Computed values

DFT (r2SCAN) gives polar orthorhombic HfO2 (space group Pca2_1) with 6.25% of the cations replaced by Y and 6.25% by Nb ((001) film with εxx = εyy = -2% in the film plane, one quasirandom Hf28Y2Nb2O64 supercell, monodomain, index 1 for the long axis, index 3 for the polarization direction relative to fluorite) (remark: not checked against measurements) a d33,f (clamped film, out-of-plane) of -1.55 pm/V.